Formula & System & Method & IAO charge on Zn [e] & Intrinsic atomic orbital charge on the L-methioninate ligand [e] & Average H2O ligand charge (IAO) [e] & Charge of the most positive hydrogen atom in the intrinsic atomic orbital basis [e] \\
\hline
aqueous [Zn(C5H10NO2S)(H2O)3]⁺ & octahedral, singlet, ligand bound by 1 amine N, 1 carboxyl O and 1 thioether S; ligand, in any protonation state: L-methioninate & ωB97M-V/SMD//B3LYP-D4 with no outer waters & 1.52 & -0.71 & 0.06 & 0.433 \\